Calculated properties

amorphous InGaZnO4 of low density (5.53 g/cm³), O atom (bonded to 1 In and 2 Ga at 1.84 to 2.32 Å), defect-free, quenched sample 2 by r²SCAN (remark: such values missed their lab check; a learned potential made the glass) → quadrupole coupling C_Q of ¹⁷O 5.81 MHz, field-gradient asymmetry η 0.56